ZnSeO3 (Pnma), interstitial Li, in the growth that favours it most by r2SCAN with HSE06 band edges (remark: further charges may be stable) → defect formation energy with EF halfway between the VBM and CBM 2.68 eV
La4Si2O7Se3 (I41/amd), N_Se, Wyckoff site 4b, x = 0, y = 0.25, z = 0.38, growth conditions minimizing the defect formation energy by r2SCAN with HSE06 band edges (remark: further charges may be stable) → defect formation energy with EF halfway between the VBM and CBM 2.82 eV
Y2ZnS4 (Pnma), Al_Zn by r2SCAN with HSE06 band edges → unpaired electron count at charge +1 0.00, unpaired electron count at charge 0 1
alpha-Ca(BH4)2 (Fddd) by DFT (r2SCAN) → E_f -0.4 eV per atom
BiPO4 (P21/m), Zr on Bi's site by r2SCAN with HSE06 band edges → (1+/0) donor level above the valence band 3.49 eV, (1+/0) donor level below the conduction band 1.80 eV
cubic Y2O3 (Ia-3), F_O–Si_Y by hybrid DFT (HSE06) → binding energy of the complex for (F_O-Si_Y)³⁺ from F_O¹⁺ + Si_Y²⁺ (positive if bound) 0.12 eV, binding energy of the complex for (F_O-Si_Y)²⁺ from F_O¹⁺ + Si_Y¹⁺ (positive if bound) 0.34 eV, binding energy of the complex for (F_O-Si_Y)⁰ from F_O¹⁺ + Si_Y¹⁻ (positive if bound) 1.09 eV, binding energy of the complex for (F_O-Si_Y)¹⁻ from F_O⁰ + Si_Y¹⁻ (positive if bound) 1.14 eV, binding energy of the complex for (F_O-Si_Y)²⁻ from F_O¹⁻ + Si_Y¹⁻ (positive if bound) 0.90 eV
La4Zr3O12 (P1), Hf on La's site, site 1a at 0.56 0.09 0.26 by r2SCAN with HSE06 band edges → (1+/0) donor level above the valence band 4.58 eV, (1+/0) donor level below the conduction band 0.90 eV, (0/1-) acceptor level above the valence band 4.90 eV, (0/1-) acceptor level below the conduction band 0.57 eV
Ca2InNbO6 (P21/c), (010) surface, ending in O over O and Ca, from the bulk band edges by DFT (r2SCAN) → E_vac − E_CBM 3.0 eV